DFT results

HgCd2 [I4/mmm] by r2SCAN → average interband ε_2 from 800 to 2500 nm 34.8, spectrally averaged (700–1350 nm) volume-normalised absorption of a small nanosphere in water 2.6 μm² per μm³, spectrally averaged (400–700 nm) volume-normalised absorption of a small nanosphere in water 7.3 μm² per μm³
cubic NbN by r2SCAN → average interband ε_2 from 800 to 2500 nm 18.0, spectrally averaged (700–1350 nm) volume-normalised absorption of a small nanosphere in water 0.7 μm² per μm³, spectrally averaged (400–700 nm) volume-normalised absorption of a small nanosphere in water 15.4 μm² per μm³
NiScBC [P4/nmm] by r2SCAN → average interband ε_2 from 800 to 2500 nm 27.9, spectrally averaged (700–1350 nm) volume-normalised absorption of a small nanosphere in water 5.4 μm² per μm³, spectrally averaged (400–700 nm) volume-normalised absorption of a small nanosphere in water 14.7 μm² per μm³
La5Ni2Al3 [Cmcm] by r2SCAN → average interband ε_2 from 800 to 2500 nm 42.7, spectrally averaged (700–1350 nm) volume-normalised absorption of a small nanosphere in water 4.9 μm² per μm³, spectrally averaged (400–700 nm) volume-normalised absorption of a small nanosphere in water 16.9 μm² per μm³